| crystal | space group | method | volume [Å3/atom] |
|---|---|---|---|
| cubic actinium trihydride | Fm-3m, #225 | r²SCAN | 12.3 |
| triclinic In3PO4 | P1, #1 | r²SCAN | 17.4 |
| CaPbSb2Br4 | P21/m | r2SCAN+rVV10 | 34.2 |
| hexagonal thorium diboride | P6/mmm, #191 | GGA-PBEsol | 13.2 |
| monoclinic ZrSe2S | P2_1/m, #11 | HSE06+D3 | 21.4 |
| orthorhombic AlReMo2Si5 | Fmm2, #42 | r²SCAN | 13.4 |
| CaYTc4 | F-43m | GGA-PBE | 18.5 |
| tetragonal ZrBiLu2O4 | P4/mmm, #123 | r²SCAN | 15.7 |